DFT results

When the neutral nitrogen interstitial in PdBiSe (space group P3m1) (27-atom supercell, elemental reference states) is calculated with r2SCAN+SOC (remark: doubtful: it includes the strain energy of another functional's geometry), the formation energy is 2.19 eV. When La4Sb3Bi (space group I4/mmm) is calculated with DFT-r2SCAN, the lattice constant a is 6.588 Å and the lattice constant c is 13.17 Å. When a two-dimensional (2D) nanosheet of BiSbTe3 (space group R3m) (2-layer) is calculated with PET-OMat-S+D3(BJ) (machine-learned potential), the cleavage energy is 0.40 J/m². When a neutral Ti-on-Zr antisite in a sheet of Zr2TiTe6 (27-atom cell) is calculated with r2SCAN+SOC (remark: doubtful), the density of states within about 0.4 eV of the Fermi level is 0.339 states/eV per atom. We ran r2SCAN+SOC on the (110) surface of Ba4MgIn (space group P4/mmm) (12.0 Å film) and found that its work function is 2.51 eV. When a neutral Al vacancy (site 4 of 4) in InGaAl4As6 (space group P3m1) (48-atom cell, from the pure elements) is calculated with DFT-PBEsol (remark: doubtful), the formation energy is 3.49 eV. When HfTi3N4 (space group Pmmm) is calculated with GFN1-xTB (tight binding), the volume is 9.4 Å³ per atom. When the (010) facet of distrontium cerium oxide (Sr2CeO4) (space group Pbam) (thickness t = 15.4 Å) is calculated with HISS+SOC, the electron affinity is 0.97 eV.